Simulation summary

Formula	Symmetry	System	Functional	Result
Ti3C2N	P-3m1	-	r²SCAN	bulk modulus B 274 GPa
Nd2Ni2In	Cmmm	(061) face, spin-unpolarized	r²SCAN	specific surface energy 1.1 J/m²